Calculated properties

[HSE06 hybrid DFT] Mg3CdSe4 (space group Pmn21): calculated smallest direct band-gap energy Eg,dir = 3.14 eV
[HSE06 hybrid DFT] β-zirconium molybdate: calculated band gap = 4.3 eV